First-principles data

[scalar-relativistic r2SCAN] pair of neutral Sc and Lu atoms in vacuum, CM-frame energies, classical scattering off the repulsive wall of the lowest electronic state found (remark: not checked against measurements): transport cross section at 100 eV = 4.09 Å², transport cross section at 300 eV = 2.57 Å², transport cross section at 1000 eV = 1.42 Å², transport cross section at 3000 eV = 0.754 Å²
[ωB97M-V//ωB97X-D3(BJ)] gas-phase EI fragmentation pathway Zr(O)H + e⁻ → ZrO + H⁺ + 2e⁻ (remark: not checked against measurements; a ground state's spin is unsure; spin-contaminated): thermodynamic threshold (T = 0 K) = 16.22 eV
[HISS] F-doped amorphous In-Zn-O (one F_O, In:Zn = 2:1), site: O, original bond lengths: O–Zn 2.07 and 2.10 Å, O–In 2.17 and 2.32 Å (remark: a learned potential made the glass; not checked against measurements; one site in one model): energy of reaction of ½F2 with the oxygen vacancy of charge +2 to give a filled site of charge +1 (Fermi level at the bottom of the conduction band, negative if energetically favourable) = -4.52 eV
[r2SCAN+rVV10] hydroxylated m-ZrO2(-111) with 4.5 bridging OH/nm², reaction MoCl5 → MoCl4* + Cl* at a full inhibitor layer of acetylacetone (enol) (bound by Hacac + OH* → C5H7O2* + H2O; 3.0 per nm²), cell footprint 1.33 nm² (remark: not checked against measurements; an unconfirmed saddle): saddle-point energy relative to the isolated reactants = 0.08 eV, transition-state destabilization by the inhibitor (positive if raised), inhibited minus uninhibited surface at their respective best sites = 3.01 eV
[r2SCAN on HSE06 geometries] ordered Hf0.5Zr0.5O2 (Pc, no. 7), carbon incorporated on the oxygen sublattice, polar orthorhombic phase, alternating Hf/Zr (001) layers, charge state -1, S = 1/2, O site coordinated by 2 Hf and 2 Zr (average distance 2.19 Å), approximately C1 symmetry (remark: this charge is never the stable one): total net spin on carbon atoms = 0.66 electrons, total net spin on hafnium atoms = 0.05 electrons, total net spin on oxygen atoms = 0.21 electrons, total net spin on zirconium atoms = 0.09 electrons
[harmonic transition-state theory on optB88-vdW//rev-vdW-DF2] the reaction AlH3Cl* → AlH2Cl* + H* on Mo(110) (remark: the same calculation in rev-vdW-DF2 missed its lab check on barriers; a bond is so stretched that an adsorbate may be little more than its pieces; the program warned about an electronic state; the barrier may be too low, as DFT didn't follow the whole path): log10(kf/s⁻¹) at 200 °C = 8.4, log10(kf/s⁻¹) at 300 °C = 9.3, log10(kf/s⁻¹) at 400 °C = 9.8
[PBE0-D3(BJ)//ωB97X-D3(BJ)] gas-phase oxidative addition CuCp + NH3 → CuH(NH2)Cp (remark: the same calculation in ωB97M-V missed its lab check on transition metals' reaction enthalpies; a species has a lower, rearranged form; a species is a high-lying triplet, not what would really form): ΔH_rxn at 298 K = 144.6 kJ/mol
[r2SCAN ΔSCF] monoclinic hafnium(IV) oxide (P2_1/c, no. 14), nickel at an interstitial site, charge 0, atom: Ni with 4 O at 1.87 to 2.31 Å and 5 Hf at 2.59 to 2.75 Å, part of the defect (remark: such values missed their lab check, which had only other elements; less sure, as charge may have moved towards the hole): Ni 2p XPS chemical shift vs. interstitial Ni (q = +2) = -4.09 eV, Ni 2p XPS shift due to final-state effects (referenced to interstitial nickel in the +2 charge state) = -0.65 eV
[r2SCAN + T-matrix and Boltzmann transport] 4H-carborundum, niobium incorporated on the carbon sublattice, 4H crystal with 1E20 cm-3 defects of charge +1, Nb sitting off the k-type C lattice site, carrier-phonon scattering omitted, orientation-averaged (remark: this method missed its lab check on dopants that give free carriers): phonon thermal conductivity at 300 K with the defect's mass mismatch but unchanged force constants = 175 W/(m K)
[HSE06] C (Fd-3m), Au on C's site, in its lowest form at each charge (remark: the spin is unsure): trace of the relaxation volume tensor for q = -1, EF at the VBM = 15.8 Å^3, relaxation volume in charge state -1 with the Fermi level at the conduction band minimum = 15.0 Å^3, sensitivity of the defect formation energy to biaxial tensile strain in the (001) plane, charge state -1, electron chemical potential at the VBM = -818 meV/%, dE_f/dε for uniaxial stress ∥ [110] (ε > 0 in tension, q = -1, EF = E_VBM, min. over orientations) = -454 meV/%, maximum strain derivative of the defect formation energy over orientations, uniaxial tension along [110], charge state -1, Fermi level at the VBM = -356 meV/%
[HSE06-D3(BJ)//r2SCAN+rVV10] CaF2(111) slab, reaction Ca* + F* + SiCl4(g) → CaCl* + SiFCl3(g) at a top Ca atom (originally bonded to 7 F), simulation cell with a 1.52 nm² cross-section parallel to the surface (remark: not checked against measurements): ligand-uptake reaction energy = -0.76 eV
[transition-state theory on RPBE with r2SCAN+rVV10's prefactor] isolated Mo adatom on Ta(110) whose top layer contains Sn at a fraction of 1/4 (remark: not checked against measurements; the added element's arrangement is assumed): single-path hopping rate in the most favourable direction at 25 °C = 4.4e-14 s⁻¹, single-path hopping rate in the most favourable direction at 100 °C = 8.4e-09 s⁻¹, single-path hopping rate in the most favourable direction at 250 °C = 0.0090 s⁻¹, single-path hopping rate in the most favourable direction at 400 °C = 20 s⁻¹
[PBEsol on rescaled r2SCAN geometries] Ti (P63/mmc), F trapped at a vacancy, F next to 5 Ti (remark: not checked against measurements): binding energy Eb between the vacancy and the F interstitial (zero-point vibrations omitted, positive if binding is favourable) = 0.63 eV, vacancy trap binding energy for the fluorine interstitial (attraction positive, r2SCAN ZPVE included) = 0.63 eV
[RPBE + transition-state theory with r2SCAN vibrations] Ni3Si (Pm-3m), stoichiometric crystal (remark: the same calculation in r2SCAN missed its lab check on diffusion in compounds; uses lower magnetic states in which it wasn't relaxed): activation energy for net-transport (not tracer) diffusion of Ni at 300 °C = 2.30 eV, lg D of Ni at 100 °C, mass-transport diffusivity rather than tracer diffusivity, D in cm² s⁻¹ = -31.6, lg D of Ni at 300 °C, mass-transport diffusivity rather than tracer diffusivity, D in cm² s⁻¹ = -20.8, lg D of Ni at 400 °C, mass-transport diffusivity rather than tracer diffusivity, D in cm² s⁻¹ = -17.8
[B3LYP-D4/C-PCM] the first transition state in the aqueous cleavage of the Si-O bond of Si(CH3)(OH)2-OSiH3 (a cluster model of a low-k organosilicate) by F⁻, 3 further explicit waters, etchant at 1 mol/L, associative path; at this point: Si-F forms: Si–O distance to the leaving group = 1.706 Å, imaginary-mode frequency νi (magnitude) = 148 cm-1, d(Si–F) of the forming bond = 2.289 Å, angle of the bond being formed to the leaving-group bond = 172 °
[DD-PBE0] O-vacancy defect in an a-In-Ga-O film composition of In:Ga = 2:1 (atomic), average over sites, Fermi energy at the conduction band bottom, with respect to ½O2 (remark: a learned potential made the glass; not checked against measurements): E^f (q = +2) = 3.20 eV
[HSE06 ΔSCF] a-Al2O3 on a-InGaZnO4, O atom (bonded to 2 Zn at 2.03 to 2.08 Å and 2 In at 2.11 to 2.14 Å; 7.0 Å into the amorphous InGaZnO4 from the interface) in a stack (remark: atoms' shifts narrowly missed their lab check; one small model of the interface): O 1s core-electron binding energy shift (ΔCEBE), with the a-InGaZnO4 interior average set to zero = -0.35 eV
[transition-state theory on optB88-vdW//r2SCAN+rVV10] bare Ru(0001) surface, reaction [C6H17N2Si]* + Hf(NEtMe)4 → NEtMe* + [C6H17N2Si]Hf(NEtMe)3* (Hf(NEtMe)4 = tetrakis(ethylmethylamido)hafnium) at a full inhibitor layer of bis(dimethylamino)dimethylsilane (bound by SiMe2(NMe2)2 → SiC6H17N2* + ½ H2; 1.9 per nm²), at a gas pressure of 10 Pa, in a 1.57 nm² simulation cell (remark: not checked against measurements; from a constrained structure, not a true saddle; the final products' energy is unknown; with estimated vibrations): base-10 logarithm of the per-site net rate in s⁻¹ at 150 °C, assuming no competing reactions = -32.2, base-10 logarithm of the per-site net rate in s⁻¹ at 250 °C, assuming no competing reactions = -27.4, base-10 logarithm of the per-site net rate in s⁻¹ at 350 °C, assuming no competing reactions = -24.1
[ωB97M-V//ωB97X-D3(BJ)] gas-phase ion-pair formation e⁻ + AlCl2(SMe) → AlCl2⁺ + SMe⁻ + e⁻ (remark: not checked against measurements): thermodynamic threshold (T = 0 K) = 9.76 eV
[HISS + transition-state theory with r2SCAN prefactors] an O vacancy holding two H in amorphous Ga-Zn oxide (Ga:Zn = 1:1), mean over sites (remark: a learned potential made the glass; not checked against measurements): log10 of the rate per second for two metal-bound H converting to H2, lowest-barrier path, charge 0, at 100 °C = -7.3, log10 of the rate per second for two metal-bound H converting to H2, lowest-barrier path, charge 0, at 250 °C = -1.3, log10 of the rate per second for two metal-bound H converting to H2, lowest-barrier path, charge 0, at 400 °C = 2.0
[r2SCAN with semicore states] amorphous InGaZnO4 of low density (5.24 g/cm³), O atom (bonded to 1 In, 1 Ga and 2 Zn at 1.85 to 2.19 Å), defect-free, quenched sample 5 (remark: such values missed their lab check; a learned potential made the glass): NQCC C_Q for ¹⁷O = -2.33 MHz
[rev-vdW-DF2] C6H6* → cyclo[CCHCHCHCHCH]* + H* on the Ir(211) surface (remark: this method missed its lab check): forward activation barrier from the adsorbed reactant = 1.18 eV, transition-state energy relative to the gas-phase reactant = -1.49 eV
[r²SCAN] cobalt-doped HfO2 in the polar Pca2_1 phase, Co on 6.25% of cation sites with compensating V_O on 3.12% of O sites, at zero stress, one Hf30Co2O62 SQS realization, spatially uniform switching, roles of polar and spacer layers exchanged (remark: not checked against measurements): barrier height for polarization switching = 71.9 meV per formula unit, ΔE(reversed − initial), same dopant site occupancy = 41.9 meV per formula unit, ½ΔP on switching, c-axis component = 46.3 μC cm⁻²
[scalar-relativistic MP2] pair of neutral He and Re atoms in vacuum, lowest state found, referenced to the free atoms (remark: not checked against measurements): energy relative to the separated atoms at R = 0.4 Å = 480.6 eV, energy relative to the separated atoms at R = 0.45 Å = 346.4 eV, energy relative to the separated atoms at R = 0.5 Å = 253.6 eV
[HSE06] wurtzite-structure AlN containing 16.7 at.% lithium and 16.7 at.% phosphorus relative to total cations, zero stress, one Al32Li8P8N48 special quasirandom structure (SQS) (remark: this method missed its lab check): computed Eg (counting any defect levels) = 1.55 eV
[r2SCAN-D4//ωB97X-D3(BJ)] gas-phase ion-pair formation e⁻ + BH(NHMe)2 → BH(NHMe)⁻ + NHMe⁺ (rearranged) + e⁻ (remark: not checked against measurements): thermodynamic threshold (T = 0 K) = 11.28 eV
[ωB97X-D3(BJ)] gaseous As(OEt)⁺, doublet, cation of: ethoxoarsenic: zero-point vibrational energy (ZPVE) = 1.918 eV
[HSE06] wurtzite GaN (P63mc), interstitial Ru, in its lowest form at each charge (remark: not checked against measurements): lowest eigenvalue of the elastic dipole tensor in charge state +2, with the Fermi level at the VBM (positive for lattice expansion) = 7.9 eV, intermediate principal double-force moment of the defect (elastic dipole, positive = expansive), charge +2, Fermi level at the top of the valence band = 20.7 eV, most positive principal value of the elastic dipole tensor for charge state +2, Fermi level pinned at the VBM (positive for an expansive defect) = 20.7 eV
[ωB97M-V//ωB97X-D3(BJ)] the gas-phase dissociation PbOF2⁺ → PbOF + F⁺ (remark: not checked against measurements): dissociation energy D_0 = 8.72 eV
[r²SCAN] amorphous InZnO_x (In/Zn = 1/1), O atom (bonded to 2 In and 2 Zn; 3.18 Å from the defect) at interstitial H (charge +1; as a hydroxyl; nearest metals Zn at 2.3 Å, Zn at 2.5 Å, In at 2.6 Å, Zn at 2.9 Å and In at 2.9 Å) (remark: not checked against measurements; a learned potential made the glass; without the cell's charged background, about 0.2 eV higher per unit of positive charge; with the core hole its sign may differ): initial-state contribution to the O 1s binding energy shift from the average over O atoms in the defect-free film = 0.19 eV, initial-state O 1s core-level binding energy shift relative to the same atom in the defect-free structure = 0.03 eV
[PBEsol] Mo substituting for Si at the coincidence interface of tetragonal MoSi2(110) with Ta-terminated WC-type TaN(0001), one antisite atom per 0.71 nm², matched at 4:9 surface cells, rotated by 0.1°, TaN strained by 2.8% and 2.5% (remark: the same calculation in r2SCAN missed its lab check; an idealized interface, with no sites tried inside the TaN; the conductor would break within itself first): Rice–Wang ΔW per antisite atom segregated to the TaN fracture surface (negative if embrittling) = 1.80 eV
[RPBE] SiO2 on Si(110), Si dangling bond (backed by three Si, a centre of the Pb family) near the interface, 0.9 Å into the Si from interface 1, total charge 0, reaction: Si• + HF → Si-F + H (remark: one path at one site in one model; the released atom ends up bonded, not free; not checked against measurements): initial-state energy relative to the isolated neutral dangling bond and gas-phase HF = 0.42 eV, transition-state energy relative to the isolated neutral dangling bond and gas-phase HF = 1.33 eV, EFS − E(DB⁰) − E(HF, gas) = 0.20 eV, E(separated products) − E(separated reactants) = 0.54 eV